ordered In₀.₅Al₀.₅Cl₃ (space group C2), +1.5% uniaxial strain along [100], other dimensions held / HSE06+D3 / average nearest-neighbour interatomic distance 2.356 Å / minimum first-shell distance around Al 2.331 Å / first-shell Al bond distance (max.) 2.336 Å
SrCu₂Se₄ (space group I4₁/a), +3.6% biaxial strain in the (001) plane, other dimensions held / r2SCAN / average nearest-neighbour interatomic distance 2.495 Å / minimum first-shell distance around Se 2.368 Å / first-shell Se bond distance (max.) 2.456 Å
TaSe₅ (space group Cmcm), +1% biaxial strain in the (100) plane, other dimensions held / r2SCAN+D3(BJ) / average nearest-neighbour interatomic distance 2.523 Å / minimum first-shell distance around Ta 2.603 Å / first-shell Ta bond distance (max.) 2.674 Å
Ir₂As₃N (space group P2₁), on the lattice of Ir2P3N / r2SCAN / average nearest-neighbour interatomic distance 2.130 Å